DFT results

Q: What does r²SCAN+rVV10 give for scandium indium gallium nitride (Sc3InGa2N6) (Cm) ((001)-plane biaxial strain: +1.5%)?
A: The electron band mass is 0.51 m0.

Task: estimate the DFT-PBE result for lanthanum scandium indium oxide (La2ScInO6) (Fm-3m).
Answer: electron band mass 0.98 m0

Q: What does GLLB-SC give for hafnium zirconium titanium oxide (HfZr2TiO8) (Pm) (remark: doubtful)?
A: The electron band mass is 4.62 m0.

Q: What does DFT-PBEsol give for trinickel tellurate (Ni3TeO6) (R3) ((0001)-plane biaxial strain: -2%) (remark: doubtful: the gap is so narrow that the bands may be inverted)?
A: The electron band mass is 0.45 m0.

Task: estimate the DFT-PBEsol result for SrBi2Ta2O9 (I4/mmm) (-3% biaxial strain in the (001) plane, other dimensions held).
Answer: electron band mass 0.40 m0

Task: estimate the DFT-r2SCAN result for ordered Ge0.25Si0.75O2 (P3) (6 GPa).
Answer: electron band mass 0.58 m0

Q: What does DFT-PBEsol give for Hf3Si3N8 (R3)?
A: The electron band mass is 0.94 m0.

Q: What does DFT-r2SCAN give for calcium lead tin oxide (CaPbSn2O6) (Pmm2)?
A: The electron band mass is 0.26 m0.

Q: What does GFN1-xTB (tight binding) give for ordered W0.75Mo0.25S2 (Imm2) ((010)-plane biaxial strain: -2%) (remark: doubtful)?
A: The electron band mass is 1.09 m0.

Task: estimate the DFT (LDA) result for ordered In0.2Al0.8P (R3m) (-3% strain applied along the [0001] axis) (remark: doubtful: the differences between the cells may be largely numerical noise or rounding).
Answer: electron band mass 0.35 m0

Task: estimate the PBE+D3(BJ) result for zirconium platinum sulfide (ZrPtS4) (P2/m) (+2% strain applied along the [010] axis) (remark: doubtful: the result may have an error that comes from the set-up or the analysis).
Answer: electron band mass 0.43 m0

Q: What does DFT-PBEsol give for scandium oxysulphide (Sc2O2S) (P63/mmc)?
A: The electron band mass is 0.78 m0.

Task: estimate the revPBE+D3(BJ) result for In3GaSe2S2 (P3m1).
Answer: electron band mass 0.14 m0

Q: What does PW91 give for Zn7S4Se3 (R3m)?
A: The electron band mass is 0.14 m0.

Q: What does optB88-vdW give for lead hafnium tin oxide (Pb2HfSnO6) (Pmm2)?
A: The electron band mass is 0.45 m0.

Q: What does rVV10 give for K2ZnF2Cl2 (I4/mmm)?
A: The electron band mass is 0.48 m0.

Q: What does DFT-r2SCAN give for GaAl5PAs5 (Cm) (on the lattice of InAl5PAs5) (remark: doubtful)?
A: The electron band mass is 0.33 m0.

Q: What does PBEsol+D3(BJ) give for ordered Mg0.4Zn0.6O (Cm) (shear strain of +4.5% between the [010] and [001] directions)?
A: The electron band mass is 0.24 m0.

Task: estimate the DFT (LDA) result for barium zirconium titanium oxide (Ba2ZrTiO6) (P4/mmm) ((100)-plane biaxial strain: +1%).
Answer: electron band mass 0.67 m0

Q: What does DFT-PBEsol give for SnGeSi2O8 (P1)?
A: The electron band mass is 1.01 m0.

Task: estimate the rSCAN result for alpha-germanium(II) selenide (Pnma) (-0.75% strain applied along the [001] axis).
Answer: electron band mass 0.25 m0

Task: estimate the DFT (LDA) result for cesium lead iodide (CsPb2I5) (I4/mcm) (remark: doubtful).
Answer: electron band mass 0.35 m0

Q: What does DFT (LDA) give for zircon-type scandium(III) phosphate ((001)-plane biaxial strain: +0.5%) (remark: doubtful)?
A: The electron band mass is 2.09 m0.

Q: What does DFT-PBEsol give for ScInGa2O6 (P3m1) (-0.5% biaxial strain in the (0001) plane)?
A: The electron band mass is 0.24 m0.